ZrTiSn2Se8 [P2/m, #10] / PBE+D3(BJ) / density of states within about 0.4 eV of the Fermi level: 0.312 states/eV per atom
CoNiGe2 [Pmn21, #31], neutral V_{Co}, 32-atom cell / DFT (PBEsol) / density of states within about 0.4 eV of the Fermi level: 0.432 states/eV per atom
RuIr [P-6m2] / vdW-DF2 / density of states within about 0.4 eV of the Fermi level: 0.963 states/eV per atom
La3Al11 [C2/m, #12], Sc_{La} (site 2 of 2), 1 in 6 / DFT (PBEsol) / density of states within about 0.4 eV of the Fermi level: 0.374 states/eV per atom